Zn2Br3I (P-6m2) was studied in DFT (LDA), where its formation energy from the elements equals -0.77 eV/atom.